Computed values

HISS predicts that a Si vacancy near the interface of SiO2 on Si(001) under 1.5% biaxial compression (interface 1, 7.7 Å deep in Si, site with Si coordination number 4, μ_e at the VBM of Si, Si as the atomic reservoir) (remark: one site in one model; not checked against measurements) has a defect formation energy E_f for q = +2 of 4.32 eV, a defect formation energy E_f for q = +1 of 4.10 eV, a defect formation energy E_f for q = 0 of 4.32 eV, a defect formation energy E_f for q = -1 of 5.18 eV and a defect formation energy E_f for q = -2 of 6.24 eV. optB88-vdW//rev-vdW-DF2 predicts that Ru(Me-amd)2(CO) adsorbed on Al-terminated RuAl(100) (Me-amd: N,N'-dimethylacetamidinate) (remark: the same calculation in rev-vdW-DF2 missed its lab check) has a formation energy E_f with respect to solid ruthenium and gaseous CH4, NH3, H2O and H2 of 6.36 eV. optB88-vdW//rev-vdW-DF2 predicts that Ti(CH3)Cl2 adsorbed on Si-terminated C54-TiSi2(111) (remark: the same calculation in rev-vdW-DF2 missed its lab check; a pose that displaces a surface atom is lower) has a formation energy taking Ti(s), CH4(g), HCl(g) and H2(g) as the reference states of -2.90 eV. optB88-vdW//rev-vdW-DF2 gives Cp adsorbed on Al-terminated θ-CuAl2(001) (remark: the same calculation in rev-vdW-DF2 missed its lab check) an E_f (vs. CH4(g), H2(g)) of 4.93 eV. rev-vdW-DF2 predicts that H adatom on Ru(0001) precovered with 11.8 F atoms per nm² (periodic surface cell of 1.02 square nanometres) (remark: this method missed its lab check on clean surfaces) has a reaction energy of formation from gaseous H2 of 0.18 eV and a change in E_ads with respect to the pristine surface (positive = less strongly bound) of 0.79 eV. r2SCAN+rVV10//rev-vdW-DF2 predicts that Mo(HBr)N adsorbed on Mo/N-terminated β-Mo2N(001) (remark: the same calculation in rev-vdW-DF2 missed its lab check) has a formation energy taking Mo(s), HBr(g), NH3(g) and H2(g) as the reference states of 0.61 eV. rev-vdW-DF2 gives CH3N adsorbed on Ru/Si-terminated CsCl-type RuSi(110) (remark: this method missed its lab check) an E_form (ref. CH4(g), NH3(g), H2(g)) of 0.58 eV. DD-PBE0 predicts that the F-for-O substitution in amorphous In-Zn oxide with 1 In to every 5 Zn (fourfold oxygen site, bonds before substitution 1.90, 1.91 and 1.92 Å to Zn and 2.30 Å to In, ε_F at the CBM, ½F2 and ½O2 as references) (remark: a learned potential made the glass; not checked against measurements; one site in one model; may include the glass's own relaxation) has an E^f (q = +1) of -0.35 eV. rev-vdW-DF2 predicts that SiHCH3 adsorbed on Si-terminated TiSi(210) (axes b < c < a) (remark: this method missed its lab check) has an E_form (ref. CH4(g), SiH4(g), H2(g)) of -0.47 eV. optB88-vdW//rev-vdW-DF2 gives Cp adsorbed on Si-terminated CoSi2(111) precovered with 2.0 Co(Cp) per nm² (periodic surface cell of 1.49 square nanometres) (remark: the same calculation in rev-vdW-DF2 missed its lab check on clean surfaces) an E_f (vs. CH4(g), H2(g)) of 5.57 eV. HSE06 gives an O vacancy near the interface of SiO2 on the polar faces of 4H-SiC (3.8 Å into the amorphous SiO2 from interface 2, the C face, (000-1), of 4H-SiC against SiO2, at a site bonded to 2 Si, Fermi level at the VBM of 4H-SiC, against O2 molecules) (remark: one site in one model; not checked against measurements) a defect formation energy E_f for q = +2 of 3.54 eV, a defect formation energy E_f for q = +1 of 5.68 eV and a defect formation energy E_f for q = 0 of 6.48 eV. r2SCAN+rVV10//rev-vdW-DF2 gives CH2CN* on Cu(111) (remark: the same calculation in rev-vdW-DF2 missed its lab check) an E_form (ref. CH4(g), NH3(g), H2(g)) of 3.86 eV.